Simulation summary

Compound	Symmetry	Case	Functional	Nearest-neighbour Bi–O distance, charge state +1 [Å]	Bi displacement from the ideal lattice site, charge state +1 [Å]	Nearest-neighbour Bi–O distance, charge state -1 [Å]	Bi displacement from the ideal lattice site, charge state -1 [Å]
TiZrPb2O6	R3m	Bi(Ti)	DFT-HSE06	2.03	0.12	2.24	0.02